DFT results

With r2SCAN, we obtain for HoCu2Ge2 (I4/mmm) a magnitude of the Ge quadrupole coupling constant of 25.9 MHz and a highest ν_NQR(Ge) of 4.32 MHz.
Calculations on Au4Zn2AlSn (R-3m) with r2SCAN yield a magnitude of the Al quadrupole coupling constant of 3.93 MHz, a highest ν_NQR(Al) of 1.18 MHz, an electric field gradient (EFG) Vzz at tin nuclei of 12.1 ×10²¹ V/m² and an electric field gradient asymmetry η at the tin nucleus of 0.00.
With r²SCAN+U, we obtain for SrLaFeRuO6 (Pc) a magnitude of the La quadrupole coupling constant of 51.6 MHz, a highest ν_NQR(La) of 10.7 MHz, an electric field gradient (EFG) Vzz at iron nuclei of 2.69 ×10²¹ V/m², an electric field gradient asymmetry η at the iron nucleus of 0.14, an electric field gradient (EFG) Vzz at ruthenium nuclei of 12.3 ×10²¹ V/m² and an electric field gradient asymmetry η at the ruthenium nucleus of 0.17.
Calculations on C13H15NO4Zn (P-1) with r²SCAN+rVV10 yield a magnitude of the Zn quadrupole coupling constant of 14.8 MHz and a highest ν_NQR(Zn) of 4.07 MHz.
Calculations on BaSrRhAs (Amm2) with r²SCAN+rVV10 yield a magnitude of the As quadrupole coupling constant of 45.6 MHz and a highest ν_NQR(As) of 23.0 MHz.
With r2SCAN, we obtain for Y2Cu2O2TeSe (P4mm) a magnitude of the O quadrupole coupling constant of 0.415 MHz, a highest ν_NQR(O) of 0.116 MHz, an electric field gradient (EFG) Vzz at tellurium nuclei of 15.2 ×10²¹ V/m², an electric field gradient asymmetry η at the tellurium nucleus of 0.00, an electric field gradient (EFG) Vzz at selenium nuclei of -0.54 ×10²¹ V/m² and an electric field gradient asymmetry η at the selenium nucleus of 0.00.
With r2SCAN, we obtain for BaAu2Zn (R-3m) a magnitude of the Zn quadrupole coupling constant of 20.8 MHz and a highest ν_NQR(Zn) of 6.23 MHz.
Calculations on Ba3Sc2H2O5 (I4/mmm) with r2SCAN yield a magnitude of the H quadrupole coupling constant of 0.0057 MHz and a highest ν_NQR(H) of 0.0043 MHz.
Calculations on Ni8Ga2Sb (C2/m) with r2SCAN yield a magnitude of the Sb quadrupole coupling constant of 83.5 MHz and a highest ν_NQR(Sb) of 25.0 MHz.
Calculations on Ba2Zn4InGa3 (P-4m2) with r2SCAN yield a magnitude of the In quadrupole coupling constant of 192 MHz and a highest ν_NQR(In) of 31.9 MHz.
With r2SCAN, we obtain for ThNi2Si2 (I4/mmm) a magnitude of the Ni quadrupole coupling constant of 0.615 MHz, a highest ν_NQR(Ni) of 0.308 MHz, an electric field gradient (EFG) Vzz at silicon nuclei of 2.60 ×10²¹ V/m² and an electric field gradient asymmetry η at the silicon nucleus of 0.00.
Calculations on Ir2In2B (Immm) with r2SCAN yield a magnitude of the B quadrupole coupling constant of 2.67 MHz and a highest ν_NQR(B) of 1.34 MHz.